Calculated properties

r²SCAN+rVV10 run on hydroxylated α-cristobalite SiO2(101) (single silanols, 4.9 OH/nm²), band of the bend of CH bonded to two C and Ru (mixed with the C-C stretch of CH bonded to two C and Ru; the 4th highest in wavenumber of 6 such; 2 modes per cell) at the reacting site before the step O-Ru(C5H5)(CO)2* + H2O → O-Ru(OH)(CO)2* + CpH (earlier: RuCpEt(CO)2 binds at O-H and loses Et as C2H6), cell covering 1.6 square nanometres (remark: such values missed their lab check in r2SCAN+rVV10) finished: ω_harm (lowest mode of the band) = 1015 1/cm, upper end of the band's harmonic frequency range = 1030 1/cm
r²SCAN+rVV10 run on β-Si3N4(10-10) with 4.5 NH2 and 4.5 NH per nm², band of the Hf-N stretch of N bonded to two C and Hf (mixed with the rock of CH3 bonded to N; 2 modes per cell) at the reacting site after the step N-H* + Hf(NMe2)4 → N-Hf(NMe2)3* + HNMe2, 1.3 nm² cell (remark: such values missed their lab check in r2SCAN+rVV10; the product may have lower forms; less sure, as it couples to atoms that were held) finished: ω_harm (lowest mode of the band) = 522 1/cm, upper end of the band's harmonic frequency range = 530 1/cm, harmonic vibrational frequency for an electric field normal to the surface = 530 1/cm, harmonic IR band position for light polarized parallel to the surface = 524 1/cm
r²SCAN+rVV10 run on TiN(111), with a full layer of F in the places of the next N, band of the symmetric Ti-F stretch of F bonded to three Ti (mixed with the motion of the slab's own bonds; the lower in wavenumber of 2 such; 11 modes per cell), cell covering 0.9 square nanometres (remark: such values missed their lab check in r2SCAN+rVV10; an idealized termination; less sure, as it couples to atoms that were held) finished: ω_harm (lowest mode of the band) = 400 1/cm, upper end of the band's harmonic frequency range = 450 1/cm
r²SCAN+rVV10 run on amorphous Si2N2O with 1.7 NH2, 3.4 OH and 3.4 NH per nm², band of the Si-O stretch of OH bonded to Si (the higher in wavenumber of 2 such; 3 modes per cell), 1.2 nm² cell (remark: such values missed their lab check in r2SCAN+rVV10; one small patch, and a learned potential made the glass) finished: ω_harm (lowest mode of the band) = 945 1/cm, upper end of the band's harmonic frequency range = 965 1/cm, harmonic vibrational frequency for an electric field normal to the surface = 946 1/cm, harmonic IR band position for light polarized parallel to the surface = 962 1/cm
r²SCAN+rVV10 run on hydroxyl-terminated monoclinic HfO2(-111) with 2.3 terminal and 2.3 bridged OH per nm², band of the bend of CH bonded to two C and Ru (mixed with the C-C stretch of CH bonded to two C and Ru; the 3rd highest in wavenumber of 6 such; 2 modes per cell) at the reacting site after the step O-H* + RuCp2 → O-Ru(C5H5)* + CpH, cell covering 1.3 square nanometres (remark: such values missed their lab check in r2SCAN+rVV10; the product may have lower forms) finished: ω_harm (lowest mode of the band) = 1062 1/cm, upper end of the band's harmonic frequency range = 1073 1/cm
r²SCAN+rVV10 run on bare (100)-oriented Cu, band of the symmetric C-H stretch of CH3 bonded to Si (3 modes per cell) at the reacting site after the step SiMe3(NMe2) → SiMe3* + NMe2*, cell covering 1.0 square nanometres (remark: such values missed their lab check in r2SCAN+rVV10; the product may have lower forms) finished: ω_harm (lowest mode of the band) = 2955 1/cm, upper end of the band's harmonic frequency range = 2979 1/cm
r²SCAN+rVV10 run on 2×1-reconstructed (100) face of silicon with each row consisting of identically oriented OH–Si–Si–H dimers, band of the Hf-N stretch of N bonded to two C and Hf (3 modes per cell) at the reacting site after the step O-H* + Hf(NEtMe)4 → O-Hf(NEtMe)3* + HNEtMe, cell covering 1.2 square nanometres (remark: the product may have lower forms) finished: ω_harm (lowest mode of the band) = 519 1/cm, upper end of the band's harmonic frequency range = 579 1/cm
r²SCAN+rVV10 run on bare (111)-oriented Ir, band of the C-H stretch of CH3 bonded to N (the highest in wavenumber of 3 such; 2 modes per cell) at the reacting site before the step NMe2* + H* → HNMe2 (earlier: HNMe2 dissociates at a bond to H), cell covering 1.0 square nanometres (remark: such values missed their lab check in r2SCAN+rVV10) finished: ω_harm (lowest mode of the band) = 3006 1/cm, upper end of the band's harmonic frequency range = 3011 1/cm
r²SCAN+rVV10 run on amorphous InGaZnO4 slab bearing 6.9 OH per square nanometer of surface, band of the antisymmetric C-H stretch of CH3 bonded to C (6 modes per cell) at the reacting site before the step O-SiH2(NHtBu)* + H2O → O-SiH2(OH)* + tBuNH2 (earlier: SiH2(NHtBu)2 binds at O-H and loses NHtBu as tBuNH2), cell covering 1.2 square nanometres (remark: such values missed their lab check in r2SCAN+rVV10; one small patch, and a learned potential made the glass) finished: ω_harm (lowest mode of the band) = 3059 1/cm, upper end of the band's harmonic frequency range = 3104 1/cm, harmonic vibrational frequency for an electric field normal to the surface = 3074 1/cm, harmonic IR band position for light polarized parallel to the surface = 3094 1/cm
r²SCAN+rVV10 run on bare (110)-oriented Mo, band of the bend of CH bonded to two C and Co (mixed with the C-C stretch of CH bonded to two C and Co; the highest in wavenumber of 6 such; 2 modes per cell) at the reacting site after the step CoCp(CO)2 → Co(C5H5)(CO)* + CO*, cell covering 1.1 square nanometres (remark: such values missed their lab check in r2SCAN+rVV10; the product may have lower forms) finished: ω_harm (lowest mode of the band) = 1431 1/cm, upper end of the band's harmonic frequency range = 1436 1/cm
r²SCAN+rVV10 run on H-terminated Si0.5Ge0.5(100)-(2×1) (one H per dimer atom), band of the umbrella of CH3 bonded to N (3 modes per cell) at the reacting site after the step Si-H* + Hf(NEtMe)4 → Si-Hf(NEtMe)3* + HNEtMe, cell covering 1.2 square nanometres (remark: one random arrangement of the alloy; the product may have lower forms) finished: ω_harm (lowest mode of the band) = 1433 1/cm, upper end of the band's harmonic frequency range = 1442 1/cm
r²SCAN+rVV10 run on hydroxylated α-Al2O3(0001) (15.3 bridging OH/nm²), band of the antisymmetric C-H stretch of CH3 bonded to Si (the lower in wavenumber of 2 such; 2 modes per cell) at the reacting site after the step O-H* + O-SiMe2(NMe2)* → (O)2SiMe2* + HNMe2 (earlier: SiMe2(NMe2)2 binds at O-H and loses NMe2 as HNMe2), cell covering 1.4 square nanometres (remark: such values missed their lab check in r2SCAN+rVV10; the product may have lower forms) finished: ω_harm (lowest mode of the band) = 3066 1/cm, upper end of the band's harmonic frequency range = 3079 1/cm, harmonic vibrational frequency for an electric field normal to the surface = 3078 1/cm, harmonic IR band position for light polarized parallel to the surface = 3072 1/cm